DFT results

[r2SCAN+rVV10] short-circuited Pt(111)/wurtzite Al₀.₆₇Sc₀.₃₃N(0001)/Pt(111) capacitor, 8 cation planes thick, ordered alloy with zigzag chains of the rarer cation, fcc Pt strained to fit the film, single domain, with 1/3 F added for each outermost cation at its top interface, polarized away from the top interface, planes counted from the interface that the polarization points away from (remark: not checked against measurements; an interface reacted): polar cation–anion off-centring along the film normal in cation layer 7 = 0.51 Å, polar cation–anion off-centring along the film normal in cation layer 8 = 0.56 Å
[r2SCAN+rVV10] wurtzite-phase ZnO(0001) film with top and bottom NiAl(110) electrodes shorted together, monodomain film of 8 cation layers, abrupt interfaces, NiAl in the CsCl structure strained to match it, layer 1 at the tail of the polarization vector (remark: not checked against measurements): polar cation–anion off-centring along the film normal in cation layer 7 = 0.65 Å, polar cation–anion off-centring along the film normal in cation layer 8 = 0.72 Å
[r2SCAN+rVV10] t-PbZr₀.₅Ti₀.₅O₃(001) (space group P4mm) between Rh-terminated RhAl(001) electrodes in short circuit, 16 cation planes thick, ending in (Zr,Ti)O2 below and PbO above, ordered alloy, CsCl-type RhAl strained to fit the film, abrupt single-domain model, polarized toward the top interface, planes counted from the interface that the polarization points away from (remark: not checked against measurements; the electrode is strained by up to 5.2%): polar cation–anion off-centring along the film normal in cation layer 7 = 0.35 Å, polar cation–anion off-centring along the film normal in cation layer 8 = 0.47 Å, polar cation–anion off-centring along the film normal in cation layer 9 = 0.35 Å, polar cation–anion off-centring along the film normal in cation layer 10 = 0.47 Å, polar cation–anion off-centring along the film normal in cation layer 11 = 0.35 Å, polar cation–anion off-centring along the film normal in cation layer 12 = 0.46 Å